Simulation summary

We ran B2GP-PLYP-D3(BJ)//ωB97X-D3(BJ) on the gas-phase dissociative ionization e⁻ + Mo(OEt) → Mo⁺ + OEt + 2 e⁻ (remark: not checked against measurements; a structure keeps a stray imaginary mode) and found that its thermodynamic threshold energy at 0 K is 10.12 eV. When an ordered monolayer of the carboxylic acid C13H26O2 (R-COOH → RCOO* + ½ H2, R = dodecyl) on unmodified tantalum (110) is calculated with BEEF-vdW on rev-vdW-DF2 geometries (remark: not checked against measurements; a small difference, which magnifies errors; at one density or more, a carboxylate has bent over, and binds through its carbon too), the reaction energy per additional molecule as coverage goes from 3.72 to 4.35 nm⁻² (negative if favourable) is -3.6 eV and the reaction energy per additional molecule as coverage goes from 4.35 to 5.21 nm⁻² (negative if favourable) is 1.2 eV. When an In atom (bonded to 6 O at 2.06 to 2.23 Å) in amorphous indium zinc oxide with an atomic In:Zn ratio of 1:1 (quenched sample no. 1, free of defects) is calculated with DFT-r2SCAN (remark: such values missed their lab check, which had only other elements; a learned potential made the glass), the quadrupole coupling constant C_Q of ¹¹⁵In is 149 MHz and the asymmetry parameter η of the electric field gradient tensor is 0.38. We ran r²SCAN + T-matrix and Boltzmann transport on As on B's site in BN (space group F-43m) (charge +2, no free-carrier scattering, 1e20 defects/cm³) (remark: this method missed its lab check on dopants that give free carriers; the defect's scattering is probably a little low) and found that its k_L (T = 300 K, boundary scattering length 20 nm) is 55.7 W/m·K, its k_L (T = 300 K, boundary scattering length 100 nm) is 132 W/m·K and its k_L (T = 300 K, boundary scattering length 1000 nm) is 222 W/m·K. When one triplet O2 molecule in amorphous Si2N2O (at one cell's bottleneck, centred 1 Å from the nearest atom of the undisturbed glass, closest contact O to O 2.14 Å) is calculated with transition-state theory on r²SCAN+rVV10 (remark: not checked against measurements; a learned potential made the glass; the search can miss sites where the gas takes an electron or reacts; for the intact gas, which may also react with the glass; the gas reacts beyond the saddle; the gas is partly an ion, which semilocal DFT favours; another electronic state may be lower; uncertain by an order of magnitude or more; a real film may be far more permeable), the log₁₀ gas permeability in mol·m/(m²·s·Pa), that cell, dilute limit, 25 °C is -105.9, the log₁₀ gas permeability in mol·m/(m²·s·Pa), that cell, dilute limit, 200 °C is -72.5, the log₁₀ gas permeability in mol·m/(m²·s·Pa), that cell, dilute limit, 400 °C is -55.5 and the log₁₀ gas permeability in mol·m/(m²·s·Pa), that cell, dilute limit, 900 °C is -38.3. When CH3C(O)CHCCH2 adsorbed on Al/Sc-terminated Al3Sc(111) is calculated with detailed balance with unit sticking on optB88-vdW//rev-vdW-DF2 (remark: the same calculation in rev-vdW-DF2 missed its lab check on binding energies), the log10(k_d/s⁻¹) for desorption at 200 °C is -15.3, the log10(k_d/s⁻¹) for desorption at 300 °C is -9.2 and the log10(k_d/s⁻¹) for desorption at 400 °C is -5.0. When a free-standing (010) film of 6 cation layers cut from monoclinic (P21/c) ZrO2 (with 3 H2O taken up on each face per 27 Å² cell) is calculated with one-shot HSE06 on r²SCAN+rVV10 orbitals and geometries (remark: not checked against measurements; some molecules are loosely bound and turn easily; sensitive to the arrangement of H), the ΔIP vs. bare film (bulk VBM reference, mean of both surfaces) is -2.31 eV. We ran r²SCAN with semicore states on an O atom (bonded to 3 Ga at 1.80 to 1.98 Å) in amorphous indium gallium oxide with an atomic In:Ga ratio of 1:5 (quenched sample no. 1, free of defects) (remark: such values missed their lab check; a learned potential made the glass) and found that its nuclear quadrupole coupling constant C_Q of ¹⁷O is 5.37 MHz. When an H atom (neighbours Ga at 1.64 Å (which has 4 O), Zn at 1.78 Å (3 O); nearest O at 2.79 and 2.82 Å) at an O vacancy holding two H (charge +1; as one H on metal and a hydroxyl; the missing O was bonded to 1 In, 1 Ga and 1 Zn; nearest metals Ga at 1.7 Å, Zn at 2.0 Å, Zn at 2.9 Å, In at 3.0 Å and In at 3.6 Å) in low-density amorphous InGaZnO4 (5.24 g/cm³) is calculated with HSE06 on r²SCAN geometries (remark: a learned potential made the glass), the atomic s spin population ρ_s in the PAW sphere is 0.002 electrons. When H2* + F* → HF* + H* over Ir(111) at an F precoverage of 7.8 per nm² (simulation cell of 1.03 nm² in the surface plane) is calculated with rev-vdW-DF2, the r‡(H–H), breaking bond is 1.04 Å, the length of the forming H-F bond in the transition state is 1.40 Å, the imaginary frequency of the transition state (magnitude, rigid slab) is 728 1/cm, the net adsorbate charge at the transition state from Bader analysis is -0.29 e and the E_ZPE(TS) − E_ZPE(IS) is -0.06 eV. When the H3O⁺-assisted aqueous reaction of HF with the low-k SiOCH model cluster Si(CH3)(OH)2-OSiH3 that breaks the Si–O bond (3 more waters included explicitly, 1 mol dm⁻³ etchant with its components already associated, proceeds associatively) is calculated with r²SCAN-D4/SMD//B3LYP-D4 (remark: this method missed its lab check; the change with temperature is unreliable), the log10(k_Eyring/s⁻¹) per bond at 80 °C with 1 mol/L pre-associated etchant is 2.3. When the reaction [C5H7O2]* + MoCl5 → Cl* + [C5H7O2]MoCl4* at a full inhibitor layer of acetylacetone (enol) (bound by Hacac → C5H7O2* + ½ H2; 2.7 per nm²) on bare W(110) (1.48 nm² cell, gas at 10 Pa) is calculated with transition-state theory on optB88-vdW//r²SCAN+rVV10 (remark: not checked against measurements; a lower path may exist; from a constrained structure, not a true saddle; the top may be a constrained point on the way into the layer; with estimated vibrations), the activation energy for reaction out of the adsorbed state from the Arrhenius equation at 400 °C is 0.57 eV, the log10 of the first-order rate constant for reaction of the adsorbed species, in s⁻¹, at 400 °C is 9.3 and the base-10 logarithm of the per-site forward rate in s⁻¹ at 400 °C, assuming no reverse reaction is 2.2. We ran rev-vdW-DF2 on the reaction Mo(C6H6)2* → Mo(cyclo[CCHCHCHCHCH])(C6H6)* + H* on Mo(110) precovered with 4.6 H per nm² (1.75 nm² cell) (remark: this method missed its lab check on clean surfaces' barriers; any barrier to entering the layer is left out) and found that its transition-state energy relative to the gas-phase reactant is -1.21 eV. We ran detailed balance with unit sticking on r²SCAN+rVV10//rev-vdW-DF2 on Cu(111) with adsorbed CH2CHCCH (remark: the same calculation in rev-vdW-DF2 missed its lab check on binding energies) and found that its log10(k_d/s⁻¹) for desorption at 200 °C is -2.0, its log10(k_d/s⁻¹) for desorption at 300 °C is 1.4 and its log10(k_d/s⁻¹) for desorption at 400 °C is 3.8. When SiH2 on am-SiO2 with a surface OH concentration of 4.1×10¹⁴ cm⁻² (non-dissociative adsorption, θ = 0.69 nm⁻²) is calculated with ωB97M-V//r²SCAN+rVV10 (remark: the same calculation in r2SCAN+rVV10 missed its lab check; one small patch, and a learned potential made the glass; the surface is metastable, as it has a lower form; at best metastable, as a reacted form is lower in r2SCAN+rVV10), the adsorption energy (negative if bound) is -1.13 eV. We ran DFT-r2SCAN on O vacancy near the amorphous HfO2/amorphous SiO2 interface (1.5 Å into the amorphous SiO2 from interface 1, total charge 0, reaction: the O vacancy + H2 → 2 H on its cations) (remark: one path at one site in one model; the H2 is bound to the site; not checked against measurements) and found that its barrier for the forward reaction is 0.12 eV, its reverse barrier is 0.83 eV and its ΔE_rxn is -0.70 eV.